Simulation summary

formula & theory & remark & common logarithm of the rate constant of the forward reaction in s⁻¹ per site, at 200 °C and unit coverages & common logarithm of the rate constant of the forward reaction in s⁻¹ per site, at 300 °C and unit coverages & common logarithm of the rate constant of the forward reaction in s⁻¹ per site, at 400 °C and unit coverages & log₁₀(k_−1/s⁻¹), reverse step, per site with θ = 1 for each reacting adsorbate, T = 300 °C \\
\hline
elementary step CNC(CH₃)NC* + O* → CNC(CH₂)NC* + OH* on Ru(0001) & harmonic transition-state theory on RPBE//rev-vdW-DF2 & - & -6.6 & -3.4 & -1.2 & 9.6 \\
elementary step MoO$_2$F$_2$* + Al* → MoO$_2$F* + AlF* on Mo(110) & harmonic transition-state theory on r2SCAN+rVV10//rev-vdW-DF2 & the same calculation in rev-vdW-DF2 missed its lab check on barriers & 11.4 & 11.6 & 11.7 & 1.7 \\